Computed values

Within HSE06-D3(BJ)//r²SCAN+rVV10 with a ωB97M-V cluster correction, the etch step (*O)Si(OH)3 + H2O(g) + H2O(g) → *OH + H2O(g) + Si(OH)4(g) (H2O breaking the last Si-O back bond, with a second H2O as the proton's relay; once the site has reacted with 2 H2O) on α-SiO2 (quartz) (10-10) with 7.6 vicinal Si–OH per nm² (1.31 nm² cell) (remark: r2SCAN+rVV10 missed its lab check on barriers; a higher saddle may lie on the way; other bonds change too) is found to have an intrinsic activation barrier (referenced to the adsorbed reactants) of 1.63 eV, an E(TS) − E(separated reactants) of 0.34 eV and an activation energy of the reverse reaction starting from the adsorbed products of 1.10 eV. Within rev-vdW-DF2//r²SCAN+rVV10, the etch step (*Si)2(*SiH)Si• + PF5(g) → (*Si)2(*SiH)SiF + PF4(g) (the dangling bond taking F from PF5) on (100) silicon with a 2×1 dimer reconstruction and every dimer atom singly H-terminated (1.18 nm² cell) (remark: r2SCAN+rVV10 missed its lab check on barriers; other bonds change too; semilocal DFT tends to lower or remove radicals' barriers) is found to have an intrinsic activation barrier (referenced to the adsorbed reactants) of 0.26 eV, an E(TS) − E(separated reactants) of -0.20 eV, an activation energy of the reverse reaction starting from the adsorbed products of 0.59 eV and an overall activation barrier including desorption (largest uphill energy difference from any state to a later one) of 0.41 eV. The etch step (*Ge)(*GeH)Ge(OH)2 + H2O(g) + H2O(g) → (*GeH)Ge(OH)3 + *GeH + H2O(g) (H2O breaking the Ge-Ge back bond, with a second H2O as the proton's relay; once the site has reacted with 1 H2O) on Ge(110):H (1 H per top Ge) (1.36 nm² cell) was studied in HSE06-D3(BJ)//r²SCAN+rVV10 (remark: r2SCAN+rVV10 missed its lab check on barriers), where its intrinsic activation barrier (referenced to the adsorbed reactants) equals 1.17 eV, its E(TS) − E(separated reactants) equals 0.21 eV and its activation energy of the reverse reaction starting from the adsorbed products equals 0.72 eV. Within RPBE//r²SCAN+rVV10, the reaction O-H* + InMe3 → O-InMe2* + CH4 (first ligand exchange) on hydroxylated cubic bixbyite In2O3(111) with 3.4 bridging OH groups per nm² (1.78 nm² cell) (remark: r2SCAN+rVV10 missed its lab check on barriers) is found to have a forward activation energy, maximum minimum-to-transition-state rise of 0.47 eV. The reaction Si-Si + CH3OH → Si-OCH3 + H-Si of one molecule with one Si-Si bond in hydrogenated amorphous silicon carbide (SiC:H) with 42% H (modelled as Si40C44H60) (at the bond with the lowest transition state found) was studied in r²SCAN+rVV10 (remark: barely checked against measurements; the glass is a bond-switching model; probably about 0.2 eV too low, to judge by coupled cluster on molecules), where its reaction barrier measured from the molecule's most stable state beside the bond equals 1.68 eV. The reaction Ga(CH3)2* → GaCH3* + CH3* (decomposition of an adsorbed fragment; the group's CH3 moves to a surface In atom that is three or more bonds from its site, and its Ga atom bonds to a surface N atom that is two bonds from its site) at two bonded surface atoms (In-H and N-Ga(CH3)2) on otherwise unpassivated InN(10-10) surface (1.61 nm² cell) was studied in RPBE//r²SCAN+rVV10 (remark: r2SCAN+rVV10 missed its lab check on barriers), where its activation energy equals 0.48 eV and its reverse reaction barrier equals 0.63 eV. Within r²SCAN+rVV10, the etch step (*N)2(*NH)Si(OH) + H2O(g) → (*N)(*NH)Si(OH)2 + *NH (H2O breaking the Si-N back bond (to *N), with a neighbouring group of the surface as the proton's relay) on amorphous Si3N4 with 4.3 NH2 and 4.3 NH per nm² (at the Si that starts bonded to O at 1.64, N at 1.71, N at 1.79 and N at 1.86 Å, whose 1.86 Å bond breaks, 1.16 nm² cell) (remark: this method missed its lab check on barriers; a higher saddle may lie on the way; a lower path may exist; its edge-sharing tetrahedra may be unusually reactive; one patch of a glass that a learned potential made; one site of one small amorphous model; the surface is metastable, as it has a lower form) is found to have an intrinsic activation barrier (referenced to the adsorbed reactants) of 1.63 eV, an E(TS) − E(separated reactants) of 0.92 eV and an activation energy of the reverse reaction of 2.86 eV. Within PBE0-D3(BJ) on r²SCAN+rVV10 geometries, the reaction Al-O + H2 → Al-H + H-O of one molecule with one Al-O bond in amorphous LaAlO3 (at one 1.76 Å bond picked as typical, with the attacked Al bonded to 4 O, and the leaving O to 2 Al and 1 La at angles of 113° and 125° to the bond) (remark: barely checked against measurements; a learned potential made the glass; other bonds change too; probably about 0.2 eV too low, to judge by coupled cluster on molecules; the search is unsure in glasses with a metal; includes the molecule's move from another atom, where it may react more easily; the attacked bond doesn't fully break) is found to have a reaction barrier measured from the molecule's most stable state beside the bond of 1.14 eV. Within rev-vdW-DF2//r²SCAN+rVV10, the ligand transfer F* + SiF2Cl2 → Cl* + SiF3Cl, which hands Cl to a top Li atom (originally bonded to 5 F) on LiF(100) facet (1.18 nm² cell) (remark: r2SCAN+rVV10 missed its lab check on barriers; a lower path may exist) is found to have a ΔE‡ relative to the adsorbed state of 0.88 eV, an energy of the transition state relative to the isolated reactants of 0.60 eV, an activation energy of the reverse reaction, measured from the adsorbed products of 0.93 eV and a maximum energy climb along the path through desorption, from any state to a later one of 0.88 eV. The reaction NMe2* → NMe* + CH3* (ligand's decomposition on a metal; following HNMe2 → NMe2* + H) on adsorbate-free Cu(111) (0.88 nm² cell) was studied in r²SCAN+rVV10 (remark: not checked against measurements), where its activation energy equals 1.75 eV and its reverse reaction barrier equals 1.48 eV. The reaction N-H* + SiH(NMe2)3 → N-SiH(NMe2)2* + HNMe2 (first ligand exchange) on TiN(111) where the next N layer is entirely NH (0.93 nm² cell) was studied in rev-vdW-DF2//r²SCAN+rVV10 (remark: r2SCAN+rVV10 missed its lab check on barriers), where its transition-state energy relative to the adsorbed state equals 1.74 eV, its apparent activation energy (TS relative to the separated reactants) equals 1.14 eV, its reverse reaction barrier relative to the adsorbed product state equals 1.99 eV and its overall barrier height, largest energy difference between any state and a later, higher one, counting desorption equals 1.74 eV. Within rev-vdW-DF2//r²SCAN+rVV10, the reaction InMe3 → InMe2* + Me* (dissociative adsorption) on rutile-TiO2(110), adsorbate-free (1.15 nm² cell) (remark: r2SCAN+rVV10 missed its lab check on barriers; sensitive to the slab's thickness) is found to have a transition-state energy relative to the adsorbed state of 0.11 eV, an apparent activation energy (TS relative to the separated reactants) of -0.68 eV, a reverse reaction barrier of 0.34 eV and a ΔE‡_overall, largest rise from any state to a subsequent one of 0.11 eV.